Calculated properties

r²SCAN gives rhombohedral TiBi$_2$FeO$_6$ (No. 148) a volume of 12.5 Å3/atom.
r²SCAN predicts that UPd5Al2 (I4/mmm) (+2.25% biaxial strain in the (110) plane, other dimensions held) has a total magnetic moment per atom of 0.31 Bohr magnetons per atom.
r²SCAN+D3(BJ) predicts that rhombohedral Sb$_2$Se$_2$Te (No. 160) has a calculated direct gap E$_g$,dir of 0.528 eV.
MACE-MPA-0 (machine-learned potential) predicts that rhombohedral Zn$_2$AlBiO$_6$ (No. 146) has a Voigt–Reuss–Hill shear modulus of 71.95 GPa, an E$_{VRH}$ of 189.7 GPa, a C11 of 295.7 GPa, a C12 of 136.7 GPa, a C13 of 113.8 GPa and a C33 of 253.1 GPa.
N12 gives trigonal BaIrAlO$_6$ (No. 149) a N(E) within ~0.4 eV of E$_F$ of 0.650 states/eV per atom.
r²SCAN predicts that delafossite LaCuO$_2$ (ε$_{biax}$ = +3% in the (11-20) plane) has an electron effective mass of 0.82 m_0.
optPBE-vdW predicts that tetragonal GdScSi (No. 139) has a N(E) within ~0.2 eV of E$_F$ of 0.836 states/eV per atom, a spin polarization near the Fermi level of 12.05 % and a maximum spin magnetic moment on a single atom of 6.974 μB.
PET-OMat-S (machine-learned potential) predicts that hexagonal Hf$_3$IrPdIn$_3$ (No. 174) (+2% biaxial strain in (11-20), no Poisson relaxation) has an E(ε) − E(0) of 11.48 meV/atom and a mean in-plane stress (negative in compression) of 4.262 GPa.
rSCAN gives trigonal antimony selenobromide (SbSeBr) (No. 156) (P3m1 ordered phase, 12% dissimilar pairs) a N(E) within ~0.4 eV of E$_F$ of 0.386 states/eV per atom.
GGA-PBEsol gives Fe4Co4PtNi (Amm2) (-4.5% uniaxial strain along [001], other dimensions held) a N(E) within ~0.2 eV of E$_F$ of 1.223 states/eV per atom, a spin polarization near the Fermi level of -17.35 %, a maximum spin magnetic moment on a single atom of 2.499 μB, an E(ε) − E(0) of 19.79 meV/atom and an axial stress under uniaxial loading (tensile positive) of -12.34 GPa.
LDA gives monoclinic Au$_3$BiTe$_4$ (No. 12) a calculated band-gap energy of 0.00 eV.
r²SCAN+rVV10 predicts that monoclinic Ag$_5$Ni$_3$ (No. 10) has a calculated band-gap energy of 0.00 eV.
WC predicts that tetragonal ordered Nb$_{0.75}$Ta$_{0.25}$Ti (No. 123) has a N(E) within ~0.2 eV of E$_F$ of 1.974 states/eV per atom.
LDA predicts that LuRuZn4 (F-43m) has a calculated band-gap energy of 0.00 eV.
GGA-PBEsol predicts that orthorhombic MgLu$_3$Rh$_3$Cu$_2$ (No. 38) (ε$_{biax}$ = -0.8% in the (001) plane) has a calculated band-gap energy of 0.00 eV.
r²SCAN predicts that W3N (P6322) (at 6 GPa) has a ΔV/V of -1.633 %.